## Al17O21N3 [P1, triclinic]
DFT-r2SCAN results
B0: 223 GPa

## Ta3TeI4Cl3 [P3m1, trigonal]
r2SCAN+rVV10 results
heat of formation: -0.93 eV atom⁻¹